We ran r2SCAN+U on Ni4MgO8 in R-3m and found that its Pugh's ductility index (B/G) is 1.66, its longitudinal sound velocity v_L is 6.90 km s⁻¹, its sound velocity v_T (shear mode) is 3.99 km s⁻¹, its average elastic wave velocity v_m is 4.43 km s⁻¹, its T_D is 606 K and its minimum lattice thermal conductivity is 1.8 W m-1 K-1.

We ran r²SCAN on Sc2AgZn3 in Fmmm (remark: metallic, and in good metals electrons carry most of the heat) and found that its Pugh's ductility index (B/G) is 1.81, its longitudinal sound velocity v_L is 4.93 km s⁻¹, its sound velocity v_T (shear mode) is 2.78 km s⁻¹, its average elastic wave velocity v_m is 3.09 km s⁻¹, its T_D is 354 K and its minimum lattice thermal conductivity is 0.86 W m-1 K-1.

We ran r²SCAN on Hf2Ru3In in P4/mmm (remark: metallic, and in good metals electrons carry most of the heat) and found that its Pugh's ductility index (B/G) is 2.02, its longitudinal sound velocity v_L is 5.08 km s⁻¹, its sound velocity v_T (shear mode) is 2.77 km s⁻¹, its average elastic wave velocity v_m is 3.09 km s⁻¹, its T_D is 360 K and its minimum lattice thermal conductivity is 0.90 W m-1 K-1.

We ran r²SCAN on Cu9Mg2Sm in P63/mmc (remark: metallic, and in good metals electrons carry most of the heat) and found that its Pugh's ductility index (B/G) is 2.40, its longitudinal sound velocity v_L is 4.83 km s⁻¹, its sound velocity v_T (shear mode) is 2.50 km s⁻¹, its average elastic wave velocity v_m is 2.80 km s⁻¹, its T_D is 342 K and its minimum lattice thermal conductivity is 0.92 W m-1 K-1.

We ran r²SCAN on ZnCuV2 in Pmma (remark: metallic, and in good metals electrons carry most of the heat) and found that its Pugh's ductility index (B/G) is 2.67, its longitudinal sound velocity v_L is 5.71 km s⁻¹, its sound velocity v_T (shear mode) is 2.85 km s⁻¹, its average elastic wave velocity v_m is 3.20 km s⁻¹, its T_D is 406 K and its minimum lattice thermal conductivity is 1.2 W m-1 K-1.

We ran r²SCAN on UFe2P2 in I4/mmm (remark: metallic, and in good metals electrons carry most of the heat) and found that its Pugh's ductility index (B/G) is 1.59, its longitudinal sound velocity v_L is 5.14 km s⁻¹, its sound velocity v_T (shear mode) is 3.01 km s⁻¹, its average elastic wave velocity v_m is 3.33 km s⁻¹, its T_D is 409 K and its minimum lattice thermal conductivity is 1.1 W m-1 K-1.

When Ba6In2NF in Fm-3m is calculated with r2SCAN+rVV10 (remark: metallic, and in good metals electrons carry most of the heat), the Pugh's ductility index (B/G) is 2.02, the longitudinal sound velocity v_L is 3.11 km s⁻¹, the sound velocity v_T (shear mode) is 1.70 km s⁻¹, the average elastic wave velocity v_m is 1.89 km s⁻¹, the T_D is 174 K and the minimum lattice thermal conductivity is 0.34 W m-1 K-1.

We ran r2SCAN+rVV10 on C8H18ClLiN2O4 in Fdd2 and found that its Pugh's ductility index (B/G) is 2.23, its longitudinal sound velocity v_L is 4.19 km s⁻¹, its sound velocity v_T (shear mode) is 2.22 km s⁻¹, its average elastic wave velocity v_m is 2.48 km s⁻¹, its T_D is 353 K and its minimum lattice thermal conductivity is 1.1 W m-1 K-1.

When CaO3 in Aea2 is calculated with r²SCAN, the Pugh's ductility index (B/G) is 2.80, the longitudinal sound velocity v_L is 6.28 km s⁻¹, the sound velocity v_T (shear mode) is 3.09 km s⁻¹, the average elastic wave velocity v_m is 3.47 km s⁻¹, the T_D is 451 K and the minimum lattice thermal conductivity is 1.3 W m-1 K-1.

We ran r²SCAN on Al2La3Sr in Pmc21 (remark: metallic, and in good metals electrons carry most of the heat) and found that its Pugh's ductility index (B/G) is 1.94, its longitudinal sound velocity v_L is 3.54 km s⁻¹, its sound velocity v_T (shear mode) is 1.95 km s⁻¹, its average elastic wave velocity v_m is 2.18 km s⁻¹, its T_D is 205 K and its minimum lattice thermal conductivity is 0.41 W m-1 K-1.

When Fe5O2F8 in P21 is calculated with r2SCAN+U, the Pugh's ductility index (B/G) is 2.85, the longitudinal sound velocity v_L is 6.34 km s⁻¹, the sound velocity v_T (shear mode) is 3.10 km s⁻¹, the average elastic wave velocity v_m is 3.48 km s⁻¹, the T_D is 457 K and the minimum lattice thermal conductivity is 1.4 W m-1 K-1.

We ran r²SCAN on orthorhombic AgF2 and found that its Pugh's ductility index (B/G) is 2.76, its longitudinal sound velocity v_L is 3.81 km s⁻¹, its sound velocity v_T (shear mode) is 1.89 km s⁻¹, its average elastic wave velocity v_m is 2.12 km s⁻¹, its T_D is 262 K and its minimum lattice thermal conductivity is 0.73 W m-1 K-1.

We ran r2SCAN+rVV10 on SnNa2Cs3P3 in Cmce and found that its Pugh's ductility index (B/G) is 1.78, its longitudinal sound velocity v_L is 3.21 km s⁻¹, its sound velocity v_T (shear mode) is 1.82 km s⁻¹, its average elastic wave velocity v_m is 2.03 km s⁻¹, its T_D is 192 K and its minimum lattice thermal conductivity is 0.39 W m-1 K-1.

We ran r2SCAN+rVV10 on C9H14N4O in P-1 and found that its Pugh's ductility index (B/G) is 1.92, its longitudinal sound velocity v_L is 4.09 km s⁻¹, its sound velocity v_T (shear mode) is 2.27 km s⁻¹, its average elastic wave velocity v_m is 2.53 km s⁻¹, its T_D is 377 K and its minimum lattice thermal conductivity is 1.2 W m-1 K-1.

We ran r²SCAN on orthorhombic perovskite HfSrO3 in Pnma and found that its Pugh's ductility index (B/G) is 1.73, its longitudinal sound velocity v_L is 6.22 km s⁻¹, its sound velocity v_T (shear mode) is 3.56 km s⁻¹, its average elastic wave velocity v_m is 3.95 km s⁻¹, its T_D is 492 K and its minimum lattice thermal conductivity is 1.3 W m-1 K-1. As measured, it has a longitudinal speed of sound of 6118 m/s (orthorhombic perovskite, ceramic, 298 K, 91% dense, ultrasonic pulse-echo), a transverse speed of sound of 3531 m/s, or 3.531 km/s (orthorhombic perovskite, ceramic, 298 K, 91% dense, ultrasonic pulse-echo) and a Debye temperature of 490 K (orthorhombic perovskite, ceramic, from elastic constants, 91% dense, ultrasonic pulse-echo).

When Sr2Cu(BO3)2 in C2/m is calculated with r²SCAN, the Pugh's ductility index (B/G) is 2.47, the longitudinal sound velocity v_L is 5.21 km s⁻¹, the sound velocity v_T (shear mode) is 2.67 km s⁻¹, the average elastic wave velocity v_m is 2.99 km s⁻¹, the T_D is 390 K and the minimum lattice thermal conductivity is 1.1 W m-1 K-1.

When CaSr2N in Immm is calculated with r2SCAN+rVV10 (remark: metallic, and in good metals electrons carry most of the heat), the Pugh's ductility index (B/G) is 1.50, the longitudinal sound velocity v_L is 4.00 km s⁻¹, the sound velocity v_T (shear mode) is 2.38 km s⁻¹, the average elastic wave velocity v_m is 2.63 km s⁻¹, the T_D is 246 K and the minimum lattice thermal conductivity is 0.48 W m-1 K-1.

We ran r²SCAN on Al5Rh6Mg in Immm (remark: metallic, and in good metals electrons carry most of the heat) and found that its Pugh's ductility index (B/G) is 1.69, its longitudinal sound velocity v_L is 6.67 km s⁻¹, its sound velocity v_T (shear mode) is 3.83 km s⁻¹, its average elastic wave velocity v_m is 4.26 km s⁻¹, its T_D is 534 K and its minimum lattice thermal conductivity is 1.4 W m-1 K-1.

We ran r²SCAN on Zn4Au3Rh2 in P-3m1 (remark: metallic, and in good metals electrons carry most of the heat) and found that its Pugh's ductility index (B/G) is 3.18, its longitudinal sound velocity v_L is 4.15 km s⁻¹, its sound velocity v_T (shear mode) is 1.95 km s⁻¹, its average elastic wave velocity v_m is 2.20 km s⁻¹, its T_D is 267 K and its minimum lattice thermal conductivity is 0.74 W m-1 K-1.

We ran r²SCAN on Hf2CN4 in P-3m1 and found that its Pugh's ductility index (B/G) is 5.58, its longitudinal sound velocity v_L is 5.20 km s⁻¹, its sound velocity v_T (shear mode) is 1.98 km s⁻¹, its average elastic wave velocity v_m is 2.24 km s⁻¹, its T_D is 289 K and its minimum lattice thermal conductivity is 0.96 W m-1 K-1.

We ran r2SCAN+rVV10 on TlKCl4 in I41/a and found that its Pugh's ductility index (B/G) is 2.61, its longitudinal sound velocity v_L is 2.73 km s⁻¹, its sound velocity v_T (shear mode) is 1.37 km s⁻¹, its average elastic wave velocity v_m is 1.54 km s⁻¹, its T_D is 148 K and its minimum lattice thermal conductivity is 0.32 W m-1 K-1.

When Cu3Zn2Al2 in R-3m is calculated with r²SCAN (remark: metallic, and in good metals electrons carry most of the heat), the Pugh's ductility index (B/G) is 2.61, the longitudinal sound velocity v_L is 5.28 km s⁻¹, the sound velocity v_T (shear mode) is 2.66 km s⁻¹, the average elastic wave velocity v_m is 2.98 km s⁻¹, the T_D is 370 K and the minimum lattice thermal conductivity is 1.0 W m-1 K-1.

We ran r²SCAN on Ti2Co7 in Fmmm (remark: metallic, and in good metals electrons carry most of the heat) and found that its Pugh's ductility index (B/G) is 2.29, its longitudinal sound velocity v_L is 6.01 km s⁻¹, its sound velocity v_T (shear mode) is 3.16 km s⁻¹, its average elastic wave velocity v_m is 3.53 km s⁻¹, its T_D is 460 K and its minimum lattice thermal conductivity is 1.3 W m-1 K-1.

We ran r²SCAN on Ni9AlB8 in Cmcm (remark: metallic, and in good metals electrons carry most of the heat) and found that its Pugh's ductility index (B/G) is 2.54, its longitudinal sound velocity v_L is 7.43 km s⁻¹, its sound velocity v_T (shear mode) is 3.77 km s⁻¹, its average elastic wave velocity v_m is 4.23 km s⁻¹, its T_D is 618 K and its minimum lattice thermal conductivity is 2.0 W m-1 K-1.

We ran r²SCAN on Mn2TaTi3 in P4/mmm (remark: metallic, and in good metals electrons carry most of the heat) and found that its Pugh's ductility index (B/G) is 2.62, its longitudinal sound velocity v_L is 4.83 km s⁻¹, its sound velocity v_T (shear mode) is 2.43 km s⁻¹, its average elastic wave velocity v_m is 2.72 km s⁻¹, its T_D is 331 K and its minimum lattice thermal conductivity is 0.90 W m-1 K-1.

When Gd2(C2O4)(HPO3)2·4H2O in P-1 is calculated with r²SCAN, the Pugh's ductility index (B/G) is 1.96, the longitudinal sound velocity v_L is 4.77 km s⁻¹, the sound velocity v_T (shear mode) is 2.63 km s⁻¹, the average elastic wave velocity v_m is 2.93 km s⁻¹, the T_D is 397 K and the minimum lattice thermal conductivity is 1.2 W m-1 K-1.

When H10B2N2 in Pc is calculated with r2SCAN+rVV10, the Pugh's ductility index (B/G) is 2.37, the longitudinal sound velocity v_L is 5.33 km s⁻¹, the sound velocity v_T (shear mode) is 2.77 km s⁻¹, the average elastic wave velocity v_m is 3.10 km s⁻¹, the T_D is 478 K and the minimum lattice thermal conductivity is 1.6 W m-1 K-1.

We ran r²SCAN on AlCuTa in Amm2 (remark: metallic, and in good metals electrons carry most of the heat) and found that its Pugh's ductility index (B/G) is 1.63, its longitudinal sound velocity v_L is 5.64 km s⁻¹, its sound velocity v_T (shear mode) is 3.28 km s⁻¹, its average elastic wave velocity v_m is 3.64 km s⁻¹, its T_D is 445 K and its minimum lattice thermal conductivity is 1.1 W m-1 K-1.

We ran r²SCAN on W2Ta in Fmmm (remark: metallic, and in good metals electrons carry most of the heat) and found that its Pugh's ductility index (B/G) is 2.50, its longitudinal sound velocity v_L is 4.81 km s⁻¹, its sound velocity v_T (shear mode) is 2.46 km s⁻¹, its average elastic wave velocity v_m is 2.75 km s⁻¹, its T_D is 322 K and its minimum lattice thermal conductivity is 0.84 W m-1 K-1.

We ran r²SCAN on Al14Co3Y2 in P63/mmc (remark: metallic, and in good metals electrons carry most of the heat) and found that its Pugh's ductility index (B/G) is 1.45, its longitudinal sound velocity v_L is 7.40 km s⁻¹, its sound velocity v_T (shear mode) is 4.44 km s⁻¹, its average elastic wave velocity v_m is 4.91 km s⁻¹, its T_D is 586 K and its minimum lattice thermal conductivity is 1.5 W m-1 K-1.

We ran r2SCAN+U on MnCaP4O12 in C2/c and found that its Pugh's ductility index (B/G) is 1.85, its longitudinal sound velocity v_L is 5.52 km s⁻¹, its sound velocity v_T (shear mode) is 3.09 km s⁻¹, its average elastic wave velocity v_m is 3.44 km s⁻¹, its T_D is 432 K and its minimum lattice thermal conductivity is 1.2 W m-1 K-1.

When Y2MgSn2 in P4/mbm is calculated with r²SCAN (remark: metallic, and in good metals electrons carry most of the heat), the Pugh's ductility index (B/G) is 1.42, the longitudinal sound velocity v_L is 4.80 km s⁻¹, the sound velocity v_T (shear mode) is 2.90 km s⁻¹, the average elastic wave velocity v_m is 3.20 km s⁻¹, the T_D is 320 K and the minimum lattice thermal conductivity is 0.66 W m-1 K-1.